r²SCAN molecular dynamics run on fluorinated α-Al2O3(0001), with 15.3 bridging F per nm², recoil ejection of F from the surface, kick 50° from the outward normal at a random open azimuth to the F atom, which has 2 F-Al bonds to the surface and is outermost, 1.37 nm² cell at 0 K, one trajectory after a recoil of 13.18 eV finished: rise of the F (at 67.16 fs) = 3.53 Å